DFT-PBEsol predicts that TiTa2Nb3Ge3 (R3) (remark: doubtful: the cell and its end members may not have kept one structure) has an energy of mixing from TiNb5Ge3 and TiTa5Ge3 in the R3 structure of -3.038 meV/atom. DFT-r2SCAN predicts that Ge3NbTa4Ti (R3, rhombohedral) (remark: doubtful: the cell and its end members may not have kept one structure) has an energy of mixing from TiNb5Ge3 and TiTa5Ge3 in the R3 structure of 3.232 meV/atom.